First-principles data

We ran DFT (PBEsol) on Nb2Ru in I4/mmm and found that its formation energy is -0.17 eV/atom.
When Mg5HfAg4 in P4/mmm, #123 is calculated with hybrid DFT (HSE06) (remark: doubtful: it includes the strain energy of another functional's geometry), the formation energy is -0.13 eV/atom.
We ran DFT (r2SCAN) on NaAgZnCdIn2S6 in Pm, #6 and found that its formation energy is -0.82 eV/atom.
When a sheet of Mo2Se3Te in Pm (1 layer) is calculated with r2SCAN+D3(BJ), the formation energy is -0.48 eV/atom.
We ran PET-MAD-S 1.6 (machine-learned potential) on Cu2HgSiSeSTe2 in Cm, #8 and found that its formation energy is -0.26 eV/atom.
When AgCuAu2Sn2 in Cmme, #67 is calculated with vdW-DF3-opt2 (remark: doubtful: it includes the strain energy of another functional's geometry), the formation energy is -0.08 eV/atom.
When MnSnPb in Ima2 is calculated with DFT (r2SCAN) (remark: doubtful: it includes the strain energy of another functional's geometry), the formation energy is 0.14 eV/atom.
We ran DFT (r2SCAN) on ordered Zr0.5Ti0.5As in P-3m1, #164 and found that its formation energy is -1.20 eV/atom.
We ran DFT (LDA) on Bi2SeO6 in Ccce, #68 (remark: doubtful: it includes the strain energy of another functional's geometry) and found that its formation energy is -1.07 eV/atom.
When Zn4SeSTe2 in I-4, #82 is calculated with SG4, the formation energy is -0.50 eV/atom.
We ran hybrid DFT (HSE06) on ScAgZn2 in Fm-3m, #225 (remark: doubtful: it includes the strain energy of another functional's geometry) and found that its formation energy is -0.27 eV/atom.
When LiMgSc8Ag2Zn4 in P2/m, #10 is calculated with DFT (r2SCAN), the formation energy is -0.27 eV/atom.